* α-Al2O3, substitutional Au on the Al site (Au_Al), q = -2, Au relaxed off-site, no electron–phonon scattering, defect density 1e20 cm⁻³: PBEsol (partly with r2SCAN force constants) + T-matrix and Boltzmann transport (remark: the same calculation in r2SCAN missed its lab check on dopants that give free carriers; the defect's scattering is probably a little low) lattice thermal conductivity perpendicular to the c axis at 300 K 22.6 W m⁻¹ K⁻¹, κL ∥ c at 300 K 23.5 W m⁻¹ K⁻¹
* GaInZnO4 [R3m, #160], substitutional Y on the Ga site (Y_Ga), ordered host, 1×10²⁰ defects per cm³ in charge state 0: PBEsol (partly with r2SCAN force constants) + T-matrix and Boltzmann transport (remark: the same calculation in r2SCAN missed its lab check; the real, disordered material conducts heat much less well) lattice thermal conductivity perpendicular to the c axis at 300 K 22.9 W m⁻¹ K⁻¹, κL ∥ c at 300 K 17.6 W m⁻¹ K⁻¹
* wurtzite AlN [P63mc], Sb on Al's site, charge +2, no free-carrier scattering, 1e20 defects/cm³, averaged over directions: PBEsol (partly with r2SCAN force constants) + T-matrix and Boltzmann transport (remark: the same calculation in r2SCAN missed its lab check on dopants that give free carriers; the defect's scattering is probably a little low) phonon thermal conductivity at 300 K with defect-induced force-constant changes but no mass difference 234 W m⁻¹ K⁻¹
* zinc blende BAs, substitutional N on the As site (N_As), neutral charge state, defect density 1×10²⁰ cm⁻³: r2SCAN + T-matrix and Boltzmann transport (remark: this method missed its lab check) lattice contribution to thermal conductivity at 300 K including boundary scattering with Lb = 20 nm 19.3 W m⁻¹ K⁻¹, lattice contribution to thermal conductivity at 300 K including boundary scattering with Lb = 100 nm 55.8 W m⁻¹ K⁻¹, lattice contribution to thermal conductivity at 300 K including boundary scattering with Lb = 1000 nm 130 W m⁻¹ K⁻¹
* 4H-SiC [P63mc], Ge on Si's site, 4H polytype, hexagonal (h) Si site, neutral, 1e20 defects/cm³: HSE06 (partly with r2SCAN force constants) + T-matrix and Boltzmann transport (remark: the same calculation in r2SCAN missed its lab check) lattice thermal conductivity perpendicular to the c axis at 300 K 247 W m⁻¹ K⁻¹, κL ∥ c at 300 K 216 W m⁻¹ K⁻¹
* GaP, substitutional La on the Ga site (La_Ga), neutral charge state, defect density 1×10²⁰ cm⁻³: HSE06 (partly with r2SCAN force constants) + T-matrix and Boltzmann transport (remark: the same calculation in r2SCAN missed its lab check; from a small supercell, whose images affect the defect strongly) lattice contribution to thermal conductivity at 300 K including boundary scattering with Lb = 20 nm 6.21 W m⁻¹ K⁻¹, lattice contribution to thermal conductivity at 300 K including boundary scattering with Lb = 100 nm 12.4 W m⁻¹ K⁻¹, lattice contribution to thermal conductivity at 300 K including boundary scattering with Lb = 1000 nm 19.3 W m⁻¹ K⁻¹
* beta-Ga2O3 [C2/m, #12], substitutional P on the O site (P_O), O site (CN = 3, 2 tetrahedral Ga neighbors), Q = -1, P off-site after relaxation, w/o free-carrier scattering, defect conc. 1E20/cm3, directional avg.: PBEsol (partly with r2SCAN force constants) + T-matrix and Boltzmann transport (remark: the same calculation in r2SCAN missed its lab check on dopants that give free carriers; the defect's scattering is probably a little low) lattice contribution to thermal conductivity at 300 K including boundary scattering with Lb = 20 nm 4.82 W m⁻¹ K⁻¹, lattice contribution to thermal conductivity at 300 K including boundary scattering with Lb = 100 nm 7.32 W m⁻¹ K⁻¹, lattice contribution to thermal conductivity at 300 K including boundary scattering with Lb = 1000 nm 10.8 W m⁻¹ K⁻¹
* Si, Zn at a substitutional site (Zn_Si), neutral defect with 2 unpaired electrons: r2SCAN + T-matrix and Boltzmann transport (remark: this method missed its lab check; leaves out scattering by the defect's spin or reorientation; rough, as its electronic state depends on the k-points; sensitive to a small gap between the defect's levels) κL at 300 K with 1 × 10¹⁷ defects/cm³ 164 W m⁻¹ K⁻¹, lattice thermal conductivity κL (300 K, 1e18 defects/cm³) 158 W m⁻¹ K⁻¹, lattice thermal conductivity at 300 K for a defect concentration of 1 × 10¹⁹ cm⁻³ 130 W m⁻¹ K⁻¹, lattice thermal conductivity at 300 K for a defect concentration of 1 × 10²⁰ cm⁻³ 70.2 W m⁻¹ K⁻¹
* β-Si3N4, substitutional C on the Si site (C_Si), orientational average, C in an off-center position, net defect charge -2, free-carrier scattering omitted: HSE06 (partly with r2SCAN force constants) + T-matrix and Boltzmann transport (remark: the same calculation in r2SCAN missed its lab check on dopants that give free carriers; the defect's scattering is probably a little low; this method makes the pure crystal's conductivity far too high) κL at 300 K with 1 × 10¹⁷ defects/cm³ 204 W m⁻¹ K⁻¹, lattice thermal conductivity κL (300 K, 1e18 defects/cm³) 202 W m⁻¹ K⁻¹, lattice thermal conductivity at 300 K for a defect concentration of 1 × 10¹⁹ cm⁻³ 182 W m⁻¹ K⁻¹, lattice thermal conductivity at 300 K for a defect concentration of 1 × 10²⁰ cm⁻³ 113 W m⁻¹ K⁻¹, lattice thermal conductivity κL (300 K, 1e21 defects/cm³) 47.2 W m⁻¹ K⁻¹
* InP, substitutional Ca on the In site (Ca_In), q = -1, no scattering by free electrons or holes: HSE06 (partly with r2SCAN force constants) + T-matrix and Boltzmann transport (remark: the same calculation in r2SCAN missed its lab check on dopants that give free carriers; the defect's scattering is probably a little low) κL at 300 K with 1 × 10¹⁷ defects/cm³ 71.2 W m⁻¹ K⁻¹, lattice thermal conductivity κL (300 K, 1e18 defects/cm³) 67.3 W m⁻¹ K⁻¹, lattice thermal conductivity at 300 K for a defect concentration of 1 × 10¹⁹ cm⁻³ 49.1 W m⁻¹ K⁻¹, lattice thermal conductivity at 300 K for a defect concentration of 1 × 10²⁰ cm⁻³ 24.8 W m⁻¹ K⁻¹, lattice thermal conductivity κL (300 K, 1e21 defects/cm³) 9.61 W m⁻¹ K⁻¹
* c-In2O3, substitutional W on the In site (W_In), In position of site symmetry C2, defect charge +3, electron-phonon scattering not included: r2SCAN + T-matrix and Boltzmann transport (remark: this method missed its lab check on dopants that give free carriers; the defect's scattering is probably a little low) κL at 300 K with 1 × 10¹⁷ defects/cm³ 13.4 W m⁻¹ K⁻¹, lattice thermal conductivity κL (300 K, 1e18 defects/cm³) 13.4 W m⁻¹ K⁻¹, lattice thermal conductivity at 300 K for a defect concentration of 1 × 10¹⁹ cm⁻³ 13.0 W m⁻¹ K⁻¹, lattice thermal conductivity at 300 K for a defect concentration of 1 × 10²⁰ cm⁻³ 10.7 W m⁻¹ K⁻¹, lattice thermal conductivity κL (300 K, 1e21 defects/cm³) 6.09 W m⁻¹ K⁻¹
* zinc blende Ge0.5Si0.5, W at an interstitial site (W_i), ordered host, 1×10²⁰ defects per cm³ in charge state 0: PBEsol (partly with r2SCAN force constants) + T-matrix and Boltzmann transport (remark: the same calculation in r2SCAN missed its lab check; from a small supercell, whose images affect the defect strongly; the real, disordered material conducts heat much less well; the force constants are rough) lattice contribution to thermal conductivity at 300 K including boundary scattering with Lb = 20 nm 5.85 W m⁻¹ K⁻¹, lattice contribution to thermal conductivity at 300 K including boundary scattering with Lb = 100 nm 9.99 W m⁻¹ K⁻¹, lattice contribution to thermal conductivity at 300 K including boundary scattering with Lb = 1000 nm 16.3 W m⁻¹ K⁻¹
* MgO, substitutional Ba on the Mg site (Ba_Mg), neutral charge state, defect density 1×10²⁰ cm⁻³: r2SCAN + T-matrix and Boltzmann transport (remark: this method missed its lab check) lattice contribution to thermal conductivity at 300 K including boundary scattering with Lb = 20 nm 15.0 W m⁻¹ K⁻¹, lattice contribution to thermal conductivity at 300 K including boundary scattering with Lb = 100 nm 21.8 W m⁻¹ K⁻¹, lattice contribution to thermal conductivity at 300 K including boundary scattering with Lb = 1000 nm 27.5 W m⁻¹ K⁻¹
* wurtzite BeO [P63mc], In on Be's site, charge -1, no free-carrier scattering, 1e20 defects/cm³, averaged over directions: HSE06 (partly with r2SCAN force constants) + T-matrix and Boltzmann transport (remark: the same calculation in r2SCAN missed its lab check on dopants that give free carriers; the defect's scattering is probably a little low; from a small supercell, whose images affect the defect strongly) lattice contribution to thermal conductivity at 300 K including boundary scattering with Lb = 20 nm 36.9 W m⁻¹ K⁻¹, lattice contribution to thermal conductivity at 300 K including boundary scattering with Lb = 100 nm 66.2 W m⁻¹ K⁻¹, lattice contribution to thermal conductivity at 300 K including boundary scattering with Lb = 1000 nm 89.1 W m⁻¹ K⁻¹
* c-BP, Si at an interstitial site (Si_i), q = +2, defect density 1×10²⁰ cm⁻³, without phonon-carrier scattering: r2SCAN + T-matrix and Boltzmann transport (remark: this method missed its lab check on dopants that give free carriers) lattice contribution to thermal conductivity at 300 K including boundary scattering with Lb = 20 nm 25.4 W m⁻¹ K⁻¹, lattice contribution to thermal conductivity at 300 K including boundary scattering with Lb = 100 nm 54.0 W m⁻¹ K⁻¹, lattice contribution to thermal conductivity at 300 K including boundary scattering with Lb = 1000 nm 100 W m⁻¹ K⁻¹
* zinc-blende GaAs [F-43m], Pb on Ga's site, charge +1, no free-carrier scattering, 1e20 defects/cm³: HSE06 (partly with r2SCAN force constants) + T-matrix and Boltzmann transport (remark: the same calculation in r2SCAN missed its lab check on dopants that give free carriers; from a small supercell, whose images affect the defect strongly) lattice thermal conductivity at 300 K with defect scattering from the mass difference only 26.5 W m⁻¹ K⁻¹
* C [Fd-3m], Pd on C's site, charge -1, 3 unpaired electrons, no free-carrier scattering, 1e20 defects/cm³: HSE06 (partly with r2SCAN force constants) + T-matrix and Boltzmann transport (remark: the same calculation in r2SCAN missed its lab check on dopants that give free carriers; leaves out scattering by the defect's spin or reorientation; from a small supercell, whose images affect the defect strongly) lattice thermal conductivity at 300 K with defect scattering from the mass difference only 582 W m⁻¹ K⁻¹, phonon thermal conductivity at 300 K with defect-induced force-constant changes but no mass difference 948 W m⁻¹ K⁻¹
* c-BN, substitutional Sb on the B site (Sb_B), charge state +1, 1 unpaired electron, free-carrier scattering neglected, defect concentration 1 × 10²⁰ cm⁻³: PBEsol (partly with r2SCAN force constants) + T-matrix and Boltzmann transport (remark: the same calculation in r2SCAN missed its lab check on dopants that give free carriers; leaves out scattering by the defect's spin or reorientation; from a small supercell, whose images affect the defect strongly) lattice thermal conductivity at 300 K with defect scattering from the mass difference only 335 W m⁻¹ K⁻¹
* InAs, substitutional Hf on the In site (Hf_In), q = +1, defect density 1×10²⁰ cm⁻³, without phonon-carrier scattering: HSE06 (partly with r2SCAN force constants) + T-matrix and Boltzmann transport (remark: the same calculation in r2SCAN missed its lab check on dopants that give free carriers; the defect's scattering is probably a little low) phonon thermal conductivity at 300 K with defect-induced force-constant changes but no mass difference 18.4 W m⁻¹ K⁻¹
* wurtzite GaN [P63mc], Hg on Ga's site, charge -1, no free-carrier scattering, 1e20 defects/cm³, averaged over directions: HSE06 (partly with r2SCAN force constants) + T-matrix and Boltzmann transport (remark: the same calculation in r2SCAN missed its lab check on dopants that give free carriers; the defect's scattering is probably a little low; from a small supercell, whose images affect the defect strongly) lattice contribution to thermal conductivity at 300 K including boundary scattering with Lb = 20 nm 16.9 W m⁻¹ K⁻¹, lattice contribution to thermal conductivity at 300 K including boundary scattering with Lb = 100 nm 36.2 W m⁻¹ K⁻¹, lattice contribution to thermal conductivity at 300 K including boundary scattering with Lb = 1000 nm 59.2 W m⁻¹ K⁻¹
* InN, substitutional Al on the In site (Al_In), neutral defects, 1 × 10²⁰ cm⁻³, directionally averaged: HSE06 (partly with r2SCAN force constants) + T-matrix and Boltzmann transport (remark: the same calculation in r2SCAN missed its lab check) lattice contribution to thermal conductivity at 300 K including boundary scattering with Lb = 20 nm 10.4 W m⁻¹ K⁻¹, lattice contribution to thermal conductivity at 300 K including boundary scattering with Lb = 100 nm 22.8 W m⁻¹ K⁻¹, lattice contribution to thermal conductivity at 300 K including boundary scattering with Lb = 1000 nm 44.6 W m⁻¹ K⁻¹
* ZnO, substitutional Sn on the Zn site (Sn_Zn), q = +2, defect density 1×10²⁰ cm⁻³, without phonon-carrier scattering: HSE06 (partly with r2SCAN force constants) + T-matrix and Boltzmann transport (remark: the same calculation in r2SCAN missed its lab check on dopants that give free carriers; the defect's scattering is probably a little low; the change in the bonds probably reaches beyond the atoms calculated) lattice thermal conductivity perpendicular to the c axis at 300 K 38.3 W m⁻¹ K⁻¹, κL ∥ c at 300 K 36.7 W m⁻¹ K⁻¹